First-principles data

Formula; System; Method; Remark; Result
monoclinic HfO2; substitutional Si impurity at the Hf site complexed with a substitutional Ta impurity at the Hf site, charge -1, atom: Ta with 7 O at 1.98 to 2.25 Å, part of the defect; r²SCAN ΔSCF; "such values missed their lab check, which had only other elements; the frozen core may make Ta's shifts 10 to 20% too large"; "Ta 4f core-level binding energy shift relative to substitutional Ta on the Hf site in charge state +1 -1.57 eV; initial-state contribution to the Ta 4f core-level shift relative to substitutional Ta on the Hf site in charge state +1 -0.91 eV; core-hole screening contribution to the Ta 4f binding-energy shift with respect to substitutional Ta_Hf with charge +1 -0.66 eV"
monoclinic HfO2(001) slab confined between the (001) faces of two TaN electrodes; "Ta atom (bonded to 1 O at 2.02 Å and 5 N at 2.06 to 2.22 Å; bonded to the added O; 2.3 Å into the electrode from the electrode's outer plane) at interstitial O (3.4 Å into the electrode from the electrode's outer plane) in a stack"; PBEsol ΔSCF on r²SCAN geometries; "atoms' shifts narrowly missed their lab check; one small model of the interface; the stack has a lower, rebuilt form; includes a wider rearrangement of the stack"; "EB(Ta 4f, with defect) − EB(Ta 4f, same atom without defect) 0.56 eV; initial-state term of ΔEB(Ta 4f) relative to the same atom in the defect-free model 0.56 eV; core-hole screening contribution to the Ta 4f shift with respect to the same atom in the absence of the defect 0.00 eV"